Within PBE0-D3(BJ)//ωB97X-D3(BJ), gaseous CF3CN (name: trifluoroacetonitrile) (remark: this method's mean absolute error is over its lab check's limit) is found to have an adiabatic electron affinity of 0.16 eV.
Within r2SCAN+rVV10//rev-vdW-DF2, CH3NCH2(ads) on Mo(111) (remark: the same calculation in rev-vdW-DF2 missed its lab check) is found to have an adsorption energy (negative if bound) of -2.57 eV and a formation energy (against CH4(g), NH3(g) and H2(g)) of 0.92 eV.
Within r2SCAN+rVV10, (benzene)(1,3-cyclohexadiene)ruthenium adsorbed on bare Cu(111) (1.14 intact molecules per nm²) (remark: this method missed its lab check) is found to have an adsorption energy (negative if bound) of -0.95 eV.
The Al(i) defect in tungstenite (tungsten disulfide) (space group P63/mmc) was studied in HSE06, where its distance from the Al atom to its nearest neighbour, S (charge +3) equals 2.39 Å and its distance from the Al atom to its nearest neighbour, S (charge +1) equals 2.45 Å.
rutile TiO2 with 1 Sn for Ti in 8 formula units ((001) film at -2% biaxial strain, space group Immm, the ideal rutile cell's axes a ≤ b) was studied in r2SCAN+rVV10 (remark: not checked against measurements; functionals give different space groups; from finite fields, so perhaps 2-3% low), where its optical permittivity along a equals 6.03, its optical permittivity along b equals 6.03 and its optical permittivity along c equals 6.96.
A Cl atom (in Cl3HMo; bonded to Mo; accepting 2 H bonds from O; one of 3 alike) of the adsorbed product of the step O-MoCl4* + AlHMe2 → O-MoHCl3* + AlMe2Cl (earlier: MoCl5 binds at O-H and loses Cl as HCl) on OH-terminated α-cristobalite SiO2(101) bearing 4.9 single Si–OH groups per square nanometer (adsorption density 0.61 nm⁻²) was studied in r2SCAN ΔSCF on r2SCAN+rVV10 geometries (remark: not checked against measurements; the product may have lower forms), where its core-level Cl 2p3/2 binding-energy shift (relative to Cl bonded to H in gaseous HCl) equals -2.22 eV, its initial-state part of the Cl 2p3/2 shift (relative to Cl bonded to H in gaseous HCl) equals 0.25 eV and its final-state (screening) part of the Cl 2p3/2 shift (relative to Cl bonded to H in gaseous HCl) equals -2.47 eV.
Within ωB97M-V//ωB97X-D3(BJ), MoHF2⁺ formation from gas-phase MoHF3 (e⁻ + MoHF3 → MoHF2⁺ + F + 2e⁻) (remark: not checked against measurements) is found to have a thermochemical threshold energy at 0 K of 14.21 eV.
Within r2SCAN, an O atom (bonded to 2 In and 2 Zn; 2.57 Å from the defect) at an O vacancy (charge 0; the missing O was bonded to 1 In and 3 Zn; nearest metals In at 1.6 Å, Zn at 1.8 Å, Zn at 2.3 Å, Zn at 2.4 Å and Ga at 3.6 Å) in amorphous In-Ga-Zn-O (In:Ga:Zn = 1:1:2) (remark: not checked against measurements; a learned potential made the glass; with the core hole its sign may differ) is found to have an initial-state O 1s binding-energy shift (relative to its element's mean in the defect-free film) of -0.10 eV and an initial-state O 1s binding-energy shift (relative to the same atom without the defect) of 0.09 eV.
SiMe3(NHSiMe3) adsorbed on fluorinated monoclinic HfO2(001), with 7.6 bridging F per nm² (0.95 intact molecules per nm²) was studied in r2SCAN+rVV10 (remark: one of several forms of this termination; the surface is metastable, as it has a lower form), where its shortest bond from adsorbate C to surface Hf equals 2.85 Å and its largest change in Si-C bond length on adsorption equals 0.022 Å.
the removal of one oxygen atom from an isolated SO2Cl molecule to leave SOCl was studied in r2SCAN-D4//ωB97X-D3(BJ) (remark: not checked against measurements), where its bond dissociation energy at 0 K equals 3.84 eV.
Within r2SCAN-D4//PBE0-D3(BJ), the gas-phase reaction Ir(iPr-amd)(chd) → Ir(chd) + iPr-amd (chd: 1,3-cyclohexadiene, iPr-amd: N,N'-diisopropylacetamidinato) (remark: not checked against measurements) is found to have a bond dissociation enthalpy at 298 K of 467.9 kJ/mol.
Within ωB97M(2) with measured sublimation enthalpies, the reaction Rh(EtCp)(chd)(g) + 13 O2(g) → Rh(s) + 13 CO2(g) + 17/2 H2(g) (chd: 1,3-cyclohexadiene) (remark: the same calculation in ωB97M-V missed its lab check) is found to have a reaction enthalpy at 298 K of -53.63 eV.
Within RPBE//rev-vdW-DF2, dissociation of adsorbed C2H2 into 2 adsorbed CH on the Si-terminated Mo3Si(110) surface (remark: not checked against measurements) is found to have a reaction energy (each species adsorbed separately) of 0.45 eV.
an unsupported (0001) nanosheet of 6 cation layers taken from the wurtzite polymorph of AlN (P6_3mc) (2×2 supercell, 2 Cl⁻ adsorbed on the positive surface and as many H⁺ on the negative surface per 33 Å² cell) was studied in LDA on r2SCAN+rVV10 geometries (remark: not checked against measurements; sensitive to the arrangement of H), where its vacuum level at the polarization's positive face minus that at its negative face equals -0.88 eV.
An O atom (bonded to 1 In and 3 Zn; 2.66 Å from the defect) at interstitial H (charge +1; as a hydroxyl; nearest metals Zn at 2.3 Å, In at 2.6 Å, In at 2.7 Å, In at 2.7 Å and Zn at 3.0 Å) in amorphous In-Ga-Zn-O (In:Ga:Zn = 5:1:3) was studied in LAK on r2SCAN geometries (remark: such values missed their lab check; a learned potential made the glass), where its quadrupole coupling C_Q of ¹⁷O equals -2.33 MHz.
Within ωB97M-V//ωB97X-D3(BJ), the gas-phase ligand-exchange reaction Nb(CH3)3Cl2 + Si2H6 → NbH(CH3)2Cl2 + CH3SiH2SiH3 (remark: not checked against measurements) is found to have a reaction enthalpy at 298 K of -8.4 kJ/mol, a Gibbs energy of reaction at 100 °C and 1 bar of -16.7 kJ/mol, a Gibbs energy of reaction at 200 °C and 1 bar of -19.2 kJ/mol, a Gibbs energy of reaction at 300 °C and 1 bar of -21.7 kJ/mol and a Gibbs energy of reaction at 400 °C and 1 bar of -24.2 kJ/mol.
Within r2SCAN+rVV10, pristine rutile TiO2(110) after adsorption of 3.5 HBr/nm² (surface area of 1.15 nm² per cell) (remark: sensitive to the slab's thickness) is found to have a number of broken back bonds in the cell of 0.0.
an O vacancy with added H near the interface of amorphous HfO2 on amorphous In3GaZn2O8 (0.5 Å into the amorphous In3GaZn2O8 from interface 2) was studied in HISS (remark: one site in one model; shallow levels aren't counted; the passivant doesn't stay bonded at the defect; includes a wider rearrangement of the stack), where its stable charge with the Fermi level at the VBM of amorphous In3GaZn2O8 equals 3 e and its stable charge with the Fermi level at the CBM of amorphous In3GaZn2O8 equals 1 e.
Within r2SCAN on r2SCAN+rVV10 geometries, the reaction Si-O + HF → Si-F + H-O of one molecule with one Si-O bond in amorphous phosphosilicate with a 1:8 phosphorus-to-silicon atom ratio (represented by Si32P4O74) (single site chosen for a low-energy product: bond length 1.63 Å, Si under attack with 4 O neighbors, departing O with 2 Si neighbors and a bond angle of 156°) (remark: not checked against measurements; the glass is a bond-switching model) is found to have an energy of the molecule beside the bond before it reacts (relative to the free gas and the empty glass) of 0.09 eV.
Within r2SCAN+rVV10, one Ag atom on suspended single-layer 1H-WSe2 with two adjacent Se2 double vacancies, each an empty column (saddle-point geometry for through-sheet diffusion) is found to have a distance from the sheet's mid-plane of 0.00 Å, a Bader charge of Ag of -0.34 e, a Hirshfeld moment of Ag of 0.08 μB, a net spin moment of 1 μB, a shortest Ag-W distance of 2.51 Å and a deformation energy of the sheet of 3.04 eV.
N in place of one Ni atom 5.0 Å below the Ni/Si-terminated NiSi(010) surface (axes b < a < c, N relaxes off the site) was studied in rev-vdW-DF2, where its height of N above the clean surface's top atoms equals -5.00 Å, its displacement of N from the lattice site equals 1.08 Å, its distance from N to the nearest Si equals 1.81 Å, its distance from N to the nearest Ni equals 1.94 Å, its Bader charge of N equals -2.09 e and its largest displacement of a host atom equals 0.37 Å.
Within PBEsol, Mn_5 cluster on the clean Ti-terminated TiN(111) surface (no chemical reaction with the support) (remark: the same calculation in r2SCAN+rVV10 missed its lab check; the slab's magnetism may be an artefact) is found to have an energy of the heaped or upright form less the flat-lying form of 1.18 eV.
Within r2SCAN+rVV10, GaCl3 on H-covered Ru(0001) (θ_H = 1 ML, fcc hollows) (0.99 intact molecules per nm²) (remark: not checked against measurements; counts from the monomer, though the vapour can be largely dimers) is found to have an adsorption energy (negative if bound) of -0.76 eV.
the gas-phase dissociative electron attachment e⁻ + BBr2(SH) → BBr2 + SH⁻ was studied in PBE0-D3(BJ)//ωB97X-D3(BJ) (remark: not checked against measurements), where its thermochemical threshold energy at 0 K equals 2.20 eV.